Simulation summary

CsCl-type RhIn in Pm-3m, (110) in-plane biaxial strain of +0.5%; SevenNet-0 (machine-learned potential); total energy per atom referenced to zero strain: 0.525 meV/atom; average in-plane stress (tensile positive): 0.979 GPa
La2PdPtGe2N2 in P-4m2, [110] axis strained uniaxially by -1.6%; r2SCAN; calculated band gap: 0.00 eV
Li8SnSiO8 in Amm2; MACE-MPA-0 (machine-learned potential); frequency of the lowest Γ-point optical mode (negative values denote imaginary frequencies): 109.8 cm^-1
Ti6VAl5 in P2/m; r2SCAN; lattice constant a: 4.759 Å; unit-cell parameter b: 5.816 Å; c-axis length: 6.926 Å; density: 4.111 g cm⁻³; average nearest-neighbour interatomic distance: 2.752 Å; cell angle beta (conventional cell): 94.64 °
SnReTe4 in P2/m; r2SCAN+rVV10; average Te-site bond length (3 nearest neighbors): 2.847 Å
MgLa3O in Pm-3m, [001] axis strained uniaxially by -2%; r2SCAN; calculated band gap: 0.00 eV
Mo2VReS8 in Imm2; HSE06; calculated smallest valence-to-conduction band gap at the same k-point: 1.812 eV
FeSn4 in P4/mcc; HSE06; ΔE_f: 0.34 eV atom⁻¹
Zr3Se in Cmcm; MACE-MPA-0 (machine-learned potential); cell volume per atom: 20.7 A^3/atom
SrAgTeI in P4/nmm; LMBJ; m_h* (harmonic average over directions): 1.366 m_e
Mo11Cr in Cmmm; PBEsol; electronic DOS in a window of about ±0.4 eV centered on the Fermi energy: 0.682 states/eV per atom
WSnPt2S8 in C2/m; r2SCAN; electronic DOS in a window of about ±0.4 eV centered on the Fermi energy: 0.337 states/eV per atom
PbGe3Si14C2 in Pm; PET-MAD-S 1.6 (machine-learned potential); cell volume per atom: 19.5 A^3/atom
Rb2Se5 in C2/m; HSE06; calculated smallest valence-to-conduction band gap at the same k-point: 1.873 eV; m_h* (harmonic average over directions): 0.571 m_e
MgZn2O3 in P3m1; r2SCAN; static ε_r: 7.8
Cu2InGa4 in C2/m, (100) in-plane biaxial strain of -1.5%; PBEsol; cell volume per atom: 16.8 A^3/atom